Computed values

Calculations on As2Cu4Y (P42/mnm, #136) with PBEsol yield a density of states within about 0.4 eV of the Fermi level of 0.272 states/eV per atom.
With PBEsol, we obtain for Sr on the Ba site (SrBa) in Ba2O6RuTi (I4/mmm, #139) (1 out of 6) a density of states within about 0.4 eV of the Fermi level of 0.306 states/eV per atom, a spin polarisation near the Fermi level of -38.18 %, a net spin moment of the cell of 5.977 μB and a largest spin moment on one atom of 1.135 μB.
Calculations on GeS3Sc6Se2 (C2/m, #12) with r²SCAN-L yield a density of states within about 0.4 eV of the Fermi level of 0.477 states/eV per atom.
Calculations on B2V3 (P4/mbm, #127) with rVV10 yield a density of states within about 0.4 eV of the Fermi level of 0.405 states/eV per atom.
With r²SCAN+D3(BJ)-ATM, we obtain for WInO4 (P21/c) a density of states within about 0.4 eV of the Fermi level of 0.391 states/eV per atom.
With BEEF-vdW, we obtain for Ba4O12Ta3Zr (R-3m, #166) a density of states within about 0.4 eV of the Fermi level of 0.178 states/eV per atom.
With r²SCAN, we obtain for AsFe2Ni (I-4, #82) a density of states within about 0.4 eV of the Fermi level of 0.645 states/eV per atom, a spin polarisation near the Fermi level of -48.19 % and a largest spin moment on one atom of 2.708 μB.
Calculations on ordered W0.75Mo0.25 (P4/mmm, #123) with r²SCAN yield a density of states within about 0.4 eV of the Fermi level of 0.453 states/eV per atom.
Calculations on AgPd2Sr5 (Fmmm, #69) with PBEsol (remark: doubtful: it relaxed to a cell whose proportions differ from the given one's by over 8%) yield a density of states within about 0.4 eV of the Fermi level of 0.608 states/eV per atom.
With LDA, we obtain for a neutral C vacancy (VC) in CGe5Si2 (Cmm2, #35) (32-atom supercell) (remark: doubtful: a label or description may not fit the structure that was computed) a density of states within about 0.4 eV of the Fermi level of 0.206 states/eV per atom.
With vdW-DF3-opt2, we obtain for Sn substituting for Pt (site 3 of 3) in Pt3Al (P4/mbm) (1 in 24) a density of states within about 0.4 eV of the Fermi level of 0.420 states/eV per atom.
Calculations on a neutral Y vacancy (site 1 of 2) in Y2Cu2GeSn (P3m1) (24-atom cell) with r²SCAN yield a density of states within about 0.4 eV of the Fermi level of 0.352 states/eV per atom.
Calculations on Fe on the Al site (FeAl) (site 1 of 7) in Al7Co3Ni4 (P4mm, #99) (14.3% Fe doping) with r²SCAN (remark: doubtful: the cells may be in different spin or electronic states, so their differences needn't come from the stated change) yield a density of states within about 0.4 eV of the Fermi level of 0.518 states/eV per atom and a net spin moment of the cell of 5.497 μB.
Calculations on C3SiTiW (P3m1, #156) with HSE06 yield a density of states within about 0.4 eV of the Fermi level of 0.264 states/eV per atom.
With HSEsol, we obtain for Sc substituting for Ca in Ca2Pt3CuGa4 (P-4m2) (1 in 8) a density of states within about 0.4 eV of the Fermi level of 0.399 states/eV per atom.
Calculations on I substituting for S (site 1 of 2) in Sc8P3S4O (R-3m) (1 in 8) with r²SCAN yield a density of states within about 0.4 eV of the Fermi level of 0.426 states/eV per atom.
With LDA, we obtain for Ca6CuPdGa6Sn4 (P-62m) a density of states within about 0.4 eV of the Fermi level of 0.344 states/eV per atom.
With HSE06, we obtain for Se on the S site (SeS) in Bi2La3S (P-3m1, #164) (1 out of 4) a density of states within about 0.4 eV of the Fermi level of 0.291 states/eV per atom.
Calculations on a potassium atom occupying a titanium lattice site in Ti₃Sn (Pm3̄m) (1 in 24) with HSE06 yield a density of states within about 0.4 eV of the Fermi level of 0.879 states/eV per atom.
Calculations on a neutral Rh vacancy (VRh) in GeRh2SiSr (I4mm, #107) (25-atom supercell) with r²SCAN+SOC yield a density of states within about 0.4 eV of the Fermi level of 0.334 states/eV per atom.
With optPBE-vdW, we obtain for a neutral Cu vacancy (VCu) (site 4 of 4) in AuCu7Sn8 (P-3m1, #164) (48-atom supercell) a density of states within about 0.4 eV of the Fermi level of 0.357 states/eV per atom.
Calculations on Ti on the Mo site (TiMo) (site 1 of 4) in Mo7Nb (P4/mmm, #123) (1 out of 28) with PBEsol yield a density of states within about 0.4 eV of the Fermi level of 0.525 states/eV per atom.
Calculations on CMn6N2 (P-31m, #162) with WC yield a density of states within about 0.4 eV of the Fermi level of 0.751 states/eV per atom, a spin polarisation near the Fermi level of 13.32 % and a largest spin moment on one atom of 2.139 μB.
With MGGAC, we obtain for Co on the Al site (CoAl) (site 1 of 2) in Al3O2Sc9 (P-3m1, #164) (16.7% Co doping) a density of states within about 0.4 eV of the Fermi level of 0.690 states/eV per atom, a spin polarisation near the Fermi level of 16.23 %, a net spin moment of the cell of 3.372 μB and a largest spin moment on one atom of 1.922 μB.